Calculated properties

Hf₅Se (C2/m) | r2SCAN meta-GGA | average distance from the Se site to its 12 nearest neighbors: 3.055 Å